First-principles data

[PBEsol] Cr₂PbK₂O₈ (space group R-3m), neutral O vacancy (V_O) (site 2 of 2), relative to the pure elements, supercell of 26 atoms: ΔE_f = 3.2 eV
[LDA] ZnSc₃O (space group P6₃/m), neutral O vacancy (V_O), relative to the pure elements, supercell of 30 atoms (remark: doubtful: it includes the strain energy of another functional's geometry): ΔE_f = 6.7 eV
[PBEsol] BiAl₂Pd₉ (space group P4/mmm), neutral Pd-on-Al antisite (Pd_Al), relative to the pure elements, supercell of 48 atoms: ΔE_f = 2.7 eV
[PET-OMAD-S (machine-learned potential)] Ti5Nb3C4 (space group Cm), neutral Ti vacancy (site 3 of 4), 24-atom cell, from the pure elements: ΔE_f = 4.6 eV
[LDA] Cu₃InO₂ (space group Ibam), neutral Cu-on-In antisite (Cu_In), relative to the pure elements, supercell of 36 atoms (remark: doubtful: it includes the strain energy of another functional's geometry): ΔE_f = 1.0 eV
[SevenNet-l3i5 (machine-learned potential)] NiPdCo₂ (space group P-6m2), neutral C interstitial (Cᵢ), relative to the pure elements, supercell of 36 atoms: ΔE_f = -0.1 eV
[r2SCAN] Ru₂CaSrGe₂ (space group P4mm), neutral Ca-on-Sr antisite (Ca_Sr), relative to the pure elements, supercell of 24 atoms: ΔE_f = -0.1 eV
[r2SCAN] InCoIrSc (space group F-43m), neutral In-on-Sc antisite (In_Sc), relative to the pure elements, supercell of 32 atoms: ΔE_f = 2.0 eV
[r2SCAN] Y₆Si₂SbTe₃ (space group P-1), neutral Si vacancy (V_Si), relative to the pure elements, supercell of 36 atoms: ΔE_f = 2.7 eV
[LDA] Zn₅CdS₆ (space group Cm), neutral S vacancy (V_S) (site 4 of 6), relative to the pure elements, supercell of 48 atoms (remark: doubtful: it includes the strain energy of another functional's geometry): ΔE_f = 4.4 eV
[PBEsol] K₂SiAs₂ (space group Ibam), neutral H interstitial (Hᵢ), relative to the pure elements, supercell of 30 atoms: ΔE_f = 1.2 eV
[r2SCAN] SnCu₂Br₆, neutral Sn-on-Cu antisite (Sn_Cu) in a sheet, relative to the pure elements, supercell of 36 atoms: ΔE_f = -0.3 eV